Simulation summary

We ran r²SCAN on a copper substitutional on nickel (next to 8 Ni and 5 Si) in orthorhombic IrNi3Si2 (Pmc2_1) (substituted fraction x = 1/12) and found that its substitution energy E_sub is 0.61 eV.

When a lead substitutional on arsenic (4-fold site) in orthorhombic Ca2Cu4GeAs3 (C222) (substituted fraction x = 1/9) is calculated with r2SCAN+SOC (remark: doubtful: it includes the strain energy of another functional's geometry), the substitution energy E_sub is 1.03 eV.